First-principles data

According to r2SCAN+rVV10, a V atom (in Cl2HOV; bonded to O and 2 Cl, and to 2 O of the surface) of the adsorbed product of the step O-VCl3* + H2O + H2O → O-VCl2(OH)* + HCl + H2O (earlier: VCl4 binds at O-H and loses Cl as HCl) on α-cristobalite SiO2(101) surface with 4.9 single silanol groups per nm² (coverage 0.61 per nm²) (remark: the product may have lower forms) has an interatomic distance between bonded V and O atoms of 1.82 Å, a V-Cl bond length (min) of 2.20 Å, a maximum bond distance r_max(V–Cl) of 2.22 Å, a shortest V–O bond length to the surface of 1.73 Å, a maximum V–O bond distance to the substrate of 2.25 Å and a height z (z = 0 at the top heavy atom of the adsorbate-free surface) of 1.0 Å.